Computed values

When Y2GaVO7 [Cm] (-2.25% uniaxial strain along [010]) is calculated with LDA (remark: doubtful), the mean electron effective mass is 3.58 m_e.